First-principles data

According to r2SCAN, MgRhIrIn (F-43m) has a dNN(Mg–Ir) of 2.73 Å, a dNN(Mg–Rh) of 2.73 Å and a dNN(Rh–In) of 2.73 Å.

According to r2SCAN, VPd2Pt3 (P21/m) has an intraband plasma frequency of 3.09 eV, a √⟨v_F²⟩ of 2.49 ×10⁵ m/s, a figure of merit ρ0λ of 14.0 ×10⁻¹⁶ Ω m², a smallest principal plasma frequency of 2.48 eV, a largest principal plasma frequency of 3.44 eV and a resistivity scaling figure of merit ρλ for the best axis of 11.6 ×10⁻¹⁶ Ω m².

At the r2SCAN+U level, Rb4Fe2O5 (C2/c) shows an EFG tensor eigenvalue Vzz for Fe of -7.01 ×10²¹ V/m² and an asymmetry parameter of the electric field gradient at Fe of 0.99.

At the r2SCAN+rVV10 level, C6H2N3O7Tl (P21/c) shows an electron band mass of 4.30 m0.

At the r2SCAN level, Sr2Pt4ZnSn3 (P-4m2) shows an EFG tensor eigenvalue Vzz for Sr of -0.62 ×10²¹ V/m², an asymmetry parameter of the electric field gradient at Sr of 0.46, a Sr quadrupolar coupling magnitude of 4.61 MHz, a max. NQR freq. (Sr) of 0.755 MHz, an EFG tensor eigenvalue Vzz for Zn of 3.79 ×10²¹ V/m² and an asymmetry parameter of the electric field gradient at Zn of 0.00.

At the r2SCAN+rVV10 level, Ba2MgIn2Bi4 (C2/m) shows a Mg quadrupolar coupling magnitude of 2.47 MHz, a max. NQR freq. (Mg) of 0.700 MHz, an EFG tensor eigenvalue Vzz for In of 8.89 ×10²¹ V/m², an asymmetry parameter of the electric field gradient at In of 0.78, an In quadrupolar coupling magnitude of 166 MHz and a max. NQR freq. (In) of 26.2 MHz.

At the r2SCAN+rVV10 shifted to the HSE06 gap level, C6H14Cl2CuN6O4 (P21/c) shows a static refractive index n(0) of 1.66, a high-frequency relative permittivity of 2.77, an optical constant n at 589 nm of 1.69, a zero-frequency electronic birefringence Δn(0) of 0.130, a birefringence at 589 nm of 0.130 and an Abbe no. of 40.

According to r2SCAN, Sc8P3Te3Se (R-3m) has a number of 5p electrons per tellurium atom in filled states of 4.7, an occupied Te 5p band center relative to the Fermi level of -3.99 eV, a number of 4p electrons per selenium atom in filled states of 4.7 and an occupied Se 4p band center relative to the Fermi level of -4.95 eV.

At the r2SCAN+rVV10 level, BaAg2Te2 (P-3m1) shows a number of 5p electrons per tellurium atom in filled states of 5.1 and an occupied Te 5p band center relative to the valence band maximum of -2.46 eV.

At the r2SCAN level, CoIr5 (P-62m) shows a Co 3d contribution to N(EF) in states per eV per Co atom of 0.94 and an Ir 5d contribution to N(EF) in states per eV per Ir atom of 0.76.

At the r2SCAN level, Nb2FePt (P4/mmm) shows an unscreened free-carrier plasma energy ħω_p of 5.27 eV, a minimum unscreened ħω_p over polarizations of 4.43 eV, a lowest plasmon energy ħω_pl of 11.86 eV, a negative of the ratio of the real to the imaginary part of the permittivity at 633 nm of 0.12, a fraction of incident sunlight absorbed by an opaque specimen of 36 % and a VLT (10 nm film) of 18 %.

At the r2SCAN level, AgGa (Pnma) shows a bulk elastic modulus of 85 GPa.

According to HSE06, C12H12FN5O3 (P-1) has a calculated min. direct gap of 4.52 eV and a calculated SOC-corrected band gap of 4.47 eV.

At the HSE06 level, CoPt3O8 (R-3m) shows a calculated E_gap of 2.16 eV.

At the r2SCAN+U+rVV10 level, Mo2NCl7 (P-1) shows an energy separation between the spin-up and spin-down valence band maxima of 0.81 eV and an E_CBM(opposite spin) − E_CBM of 0.62 eV.

According to r2SCAN, Sc2HfCu (P4/mmm) has an average Bader charge of Sc of 1.30 e, an average Bader charge of Hf of -1.05 e and an average Bader charge of Cu of -1.55 e.